Calculated properties

LDA on r2SCAN+rVV10 geometries predicts that an unsupported (001) nanosheet comprising 3 cationic layers of orthorhombic Pca21-ZrO$_{2}$ (polar c axis, 1 O²⁻ moved from the negative face to the positive face per 1×2 surface supercell of 53 Å²) (remark: not checked against measurements) has a parent-crystal ΔE vs. bulk monoclinic (P21/c) of 40.1 meV per cation.
one-shot HSE06 on r2SCAN+rVV10 orbitals and geometries gives a substrate-free HfO$_{2}$ film 3 cation layers thick, cut parallel to the (011) plane of the antipolar Pbca crystal (orientation given in the axes of a 10.0 × 5.2 × 5.0 Å cell, both faces clean) (remark: not checked against measurements) a parent-crystal ΔE vs. bulk monoclinic (P21/c) of 56.9 meV per cation.
one-shot HSE06 on r2SCAN+rVV10 orbitals and geometries gives an unsupported (111) nanosheet comprising 8 cationic layers of orthorhombic Pca21-Hf$_{0.5}$Zr$_{0.5}$O$_{2}$ (c-axis polarization, plane-by-plane Hf/Zr alternation, top and bottom each with 4 × (2 F in place of one O) per 45 Å² cell) (remark: not checked against measurements) a parent-crystal ΔE vs. bulk monoclinic (P21/c) of 66.1 meV per cation and an IP − IP_bare (each from the bulk valence band edge and averaged over both faces) of 1.90 eV.